Compound & Space group & System & Functional & Remark & Result \\
\hline
Sr2Ir(OH)8 & P21/c, #14 & (010)-oriented surface, outermost layer H, subsurface O & r2SCAN & - & moment within spheres of topmost atoms (Ir) 0.50 μB \\
URhGa5 & P4/mmm, #123 & (001)-oriented surface, outermost layer half a plane of Rh, subsurface 2 Ga & r2SCAN & - & moment within spheres of topmost atoms (U) 2.08 μB \\
MnZr(BO3)2 & R-3, #148 & (01-12)-oriented surface, outermost layer half a plane of O, subsurface half a plane of B2O2, half a plane of O and MnZr & r²SCAN+U & - & moment within spheres of topmost atoms (Mn) 4.23 μB \\
Eu2BiS4 & Pnma & (101) surface, ending in Bi over S and Eu & r2SCAN & - & moment within spheres of topmost atoms (Eu) 6.64 μB \\
NiTi2S4 & C2/m & (100) surface, ending in half a plane of Ni over 2 S & r2SCAN & - & moment within spheres of topmost atoms (Ni) 0.19 μB; moment within spheres of topmost atoms (Ti) 0.21 μB \\
PtAu(SO4)2 & C2/m, #12 & (10-1)-oriented surface, outermost layer O, subsurface 3 O & r2SCAN & - & moment within spheres of topmost atoms (Pt) 0.45 μB \\
monoclinic Sr2MnMoO6 & - & (010)-oriented surface, outermost layer O, subsurface O & r²SCAN+U & - & moment within spheres of topmost atoms (Mn) 3.91 μB \\
Sr2PtSbO6 & C2/m & (100) surface, ending in Sr over O & r2SCAN & The ionisation energy lies outside the usual range, so it may be wrong & moment within spheres of topmost atoms (Pt) 0.38 μB \\
Ba3Cu2O5 & Immm, #71 & (001)-oriented surface, outermost layer BaO, subsurface CuO & r2SCAN & - & moment within spheres of topmost atoms (Cu) 0.43 μB \\
MnNbF6 & Fm-3m, #225 & (100)-oriented surface, outermost layer F, subsurface MnNbF4 & r²SCAN+U & - & moment within spheres of topmost atoms (Mn) 4.20 μB; moment within spheres of topmost atoms (Nb) 0.42 μB \\
Ba2MnSi2O7 & C2/c & (010) surface, ending in 2 Ba over 2 O & r²SCAN+U & - & moment within spheres of topmost atoms (Mn) 4.05 μB \\
BaGd2PdO5 & P4/mbm, #127 & (100)-oriented surface, outermost layer Gd, subsurface 2 O & r2SCAN & - & moment within spheres of topmost atoms (Gd) 6.82 μB \\
hexagonal silver nickelate & P63/mmc, #194 & (10-10)-oriented surface, outermost layer AgO2, subsurface 2 Ni & r2SCAN & - & moment within spheres of topmost atoms (Ni) 0.87 μB \\
AgCu3F9 & P21/m & (001) surface, ending in 2 F over Ag & r2SCAN & - & moment within spheres of topmost atoms (Cu) 0.80 μB \\
MnFeCuGe2 & Pmma, #51 & (001)-oriented surface, outermost layer half a plane of Cu, subsurface Fe & r2SCAN & - & moment within spheres of topmost atoms (Fe) 2.71 μB; moment within spheres of topmost atoms (Mn) 2.75 μB \\
Ca5AgO6 & C2/m, #12 & (10-1)-oriented surface, outermost layer O, subsurface Ca5AgO4 & r2SCAN & - & moment within spheres of topmost atoms (Ag) 0.36 μB \\